Calculated properties

AgMg2InTe4 in I-42m by HSE → birefringence at 248 nm from the HSE06 band structure 0.052, refractive index n at 248 nm from the HSE06 band structure 2.94
MgGa2SnN4 in I-42m by HSE → birefringence at 248 nm from the HSE06 band structure 0.017, refractive index n at 248 nm from the HSE06 band structure 2.53
CuCd2GaTe4 in I-42m by HSE → birefringence at 248 nm from the HSE06 band structure 0.103, refractive index n at 248 nm from the HSE06 band structure 2.95
Ag2SnTeSe2 in No. 36 by HSE → birefringence at 248 nm from the HSE06 band structure 0.169, refractive index n at 248 nm from the HSE06 band structure 2.52
AgMg2GaTe4 in I-42m by HSE → birefringence at 248 nm from the HSE06 band structure 0.018, refractive index n at 248 nm from the HSE06 band structure 3.10
MgCd2Te3 in No. 9 by HSE → birefringence at 248 nm from the HSE06 band structure 0.142, refractive index n at 248 nm from the HSE06 band structure 3.22
AgZn2InTe4 in No. 121 by HSE → birefringence at 248 nm from the HSE06 band structure 0.442, refractive index n at 248 nm from the HSE06 band structure 3.03